tetragonal LaPd2Au4 intermetallic in I4/mmm by GGA-PBEsol -> C33 234.0 GPa, C44 33.13 GPa, ν_VRH 0.371, vL (polycrystal) 3.687 km s⁻¹, transverse wave speed cT in a polycrystalline solid 1.670 km s⁻¹, elastic Debye temperature θD 211.8 K
tetragonal Sc2RuNi intermetallic in P4/mmm by HSE06 -> C33 240.5 GPa, C44 53.43 GPa, ν_VRH 0.279, vL (polycrystal) 5.830 km s⁻¹, transverse wave speed cT in a polycrystalline solid 3.226 km s⁻¹, elastic Debye temperature θD 424.6 K
tetragonal barium platinum hydride Ba2PtH4 in I4/mmm by GGA-PBEsol -> C33 61.64 GPa, C44 8.74 GPa, ν_VRH 0.324, vL (polycrystal) 2.979 km s⁻¹, transverse wave speed cT in a polycrystalline solid 1.521 km s⁻¹, elastic Debye temperature θD 198.7 K
aluminum nitride AlN by r²SCAN -> C33 387.4 GPa, C44 124.0 GPa, ν_VRH 0.239, empirical Vickers hardness estimate 20.21 GPa, vL (polycrystal) 10.92 km s⁻¹, transverse wave speed cT in a polycrystalline solid 6.390 km s⁻¹; vs observed: C33 = 395 GPa (hexagonal, single crystal, 298 K), C44 = 120 GPa (wurtzite, 300 K), Poisson's ratio = 0.25 (ceramic, hot-pressed), Vickers hardness = 1225 kgf/mm² (298 K), longitudinal speed of sound = 10.45 km/s (ceramic, sintered, 4-6 um grains, 1-2% voids), transverse speed of sound = 6.27 km/s (ceramic, hot pressed, 1% porosity)
Y4C2SSe in P-6m2 by GGA-PBEsol -> C33 224.6 GPa, C44 75.59 GPa, ν_VRH 0.221, vL (polycrystal) 6.248 km s⁻¹, transverse wave speed cT in a polycrystalline solid 3.739 km s⁻¹, elastic Debye temperature θD 460.6 K
TlCdRhF6 in P312 by GGA-PBEsol -> C33 31.56 GPa, C44 12.28 GPa, ν_VRH 0.355, vL (polycrystal) 2.959 km s⁻¹, transverse wave speed cT in a polycrystalline solid 1.404 km s⁻¹, elastic Debye temperature θD 179.8 K
Ni5SiAs in P4/mmm by GGA-PBEsol -> C33 254.0 GPa, C44 108.2 GPa, ν_VRH 0.337, vL (polycrystal) 6.119 km s⁻¹, transverse wave speed cT in a polycrystalline solid 3.037 km s⁻¹, elastic Debye temperature θD 449.9 K
trigonal Zr3S5Te in P3m1 by optPBE-vdW -> C33 29.74 GPa, C44 7.12 GPa, ν_VRH 0.237
Zr2SnPtS8 in P3m1 by rVV10 -> C33 38.80 GPa, C44 11.50 GPa, ν_VRH 0.248
tetragonal TiCrRu2Ir4 intermetallic in P4/mmm by GGA-PBEsol -> C33 498.9 GPa, C44 260.1 GPa, maximum zone-centre phonon frequency ω_max of the modelled cell 262.4 cm-1, enthalpy of mixing ΔH_mix from the P4/mmm end members TiCrIr6 and TiCrRu6 -35.96 meV/atom, ν_VRH 0.258, vL (polycrystal) 5.979 km s⁻¹
La3Al4Ge2 in P-62m by GGA-PBEsol -> C33 127.7 GPa, C44 66.61 GPa, ν_VRH 0.262, vL (polycrystal) 4.828 km s⁻¹, transverse wave speed cT in a polycrystalline solid 2.740 km s⁻¹, elastic Debye temperature θD 322.0 K
tetragonal calcium lanthanum aluminum oxide CaLa2AlO in P4/mmm by HSE06 -> C33 100.2 GPa, C44 50.40 GPa, ν_VRH 0.232, vL (polycrystal) 5.012 km s⁻¹, transverse wave speed cT in a polycrystalline solid 2.960 km s⁻¹, elastic Debye temperature θD 335.9 K
tetragonal Sc2Au3Ag intermetallic in P4mm by r²SCAN -> C33 225.3 GPa, C44 53.59 GPa, intraband plasma frequency ωp (isotropic average) 4.264 eV, Drude ħω_p (ab-plane component) 4.622 eV, free-carrier plasma energy in the c direction 3.439 eV, direction-averaged resistivity scaling figure of merit (ρ0λ) 17.98 10⁻¹⁶ Ω m²
hexagonal Na2Zn2PAs in P-6m2 by GGA-PBEsol -> C33 35.44 GPa, C44 15.57 GPa, ν_VRH 0.230, vL (polycrystal) 4.517 km s⁻¹, transverse wave speed cT in a polycrystalline solid 2.676 km s⁻¹, elastic Debye temperature θD 322.0 K
CuNb2Sb3 in P-4m2 by GGA-PBEsol -> C33 247.1 GPa, C44 86.85 GPa, ν_VRH 0.246, vL (polycrystal) 5.273 km s⁻¹, transverse wave speed cT in a polycrystalline solid 3.059 km s⁻¹, elastic Debye temperature θD 376.7 K
rhombohedral lutetium rhodium fluoride LuRhF6 in R-3 by r²SCAN -> C33 70.65 GPa, C44 42.49 GPa, ν_VRH 0.084, vL (polycrystal) 2.973 km s⁻¹, transverse wave speed cT in a polycrystalline solid 2.004 km s⁻¹, elastic Debye temperature θD 268.6 K
tetragonal ScTiCu4GeAl in P4/mmm by GGA-PBEsol -> C33 154.1 GPa, C44 80.71 GPa, ν_VRH 0.340, vL (polycrystal) 5.389 km s⁻¹, transverse wave speed cT in a polycrystalline solid 2.656 km s⁻¹, elastic Debye temperature θD 370.9 K
YPd5Ga in P4/mmm by GGA-PBEsol -> C33 191.6 GPa, C44 59.76 GPa, ν_VRH 0.349, vL (polycrystal) 4.635 km s⁻¹, transverse wave speed cT in a polycrystalline solid 2.235 km s⁻¹, elastic Debye temperature θD 294.0 K
Ba3Mg2Zn in P4/mmm by HSE06 -> C33 25.01 GPa, C44 17.01 GPa, ν_VRH 0.243, vL (polycrystal) 2.932 km s⁻¹, transverse wave speed cT in a polycrystalline solid 1.709 km s⁻¹, elastic Debye temperature θD 165.6 K
trigonal SnPtS3Te in P3m1 by HSE06+D3(BJ) -> C33 35.10 GPa, C44 22.27 GPa, ν_VRH 0.257
hexagonal Ru5Cu intermetallic in P-62m by GGA-PBEsol -> C33 580.0 GPa, C44 114.0 GPa, intraband plasma frequency ωp (isotropic average) 4.357 eV, Drude ħω_p (ab-plane component) 4.236 eV, free-carrier plasma energy in the c direction 4.589 eV, direction-averaged resistivity scaling figure of merit (ρ0λ) 9.739 10⁻¹⁶ Ω m²
hexagonal scandium rhodium boride ScRh3B2 in P6/mmm by HSE06 -> C33 363.6 GPa, C44 128.0 GPa, ν_VRH 0.289, vL (polycrystal) 6.911 km s⁻¹, transverse wave speed cT in a polycrystalline solid 3.765 km s⁻¹, elastic Debye temperature θD 540.4 K
trigonal calcium aluminum tin hydride CaAlSnH in P3m1 by GGA-PBEsol -> C33 52.21 GPa, C44 29.34 GPa, ν_VRH 0.227, vL (polycrystal) 4.732 km s⁻¹, transverse wave speed cT in a polycrystalline solid 2.812 km s⁻¹, elastic Debye temperature θD 342.6 K
tetragonal Bi2O2Se in I4/mmm by r²SCAN -> C33 128.3 GPa, C44 9.52 GPa, ν_VRH 0.357, vL (polycrystal) 3.623 km s⁻¹, transverse wave speed cT in a polycrystalline solid 1.707 km s⁻¹, elastic Debye temperature θD 215.7 K; vs observed: Poisson's ratio = 0.36, longitudinal speed of sound = 3541 m/s, transverse speed of sound = 1637 m/s, or 1.637 km/s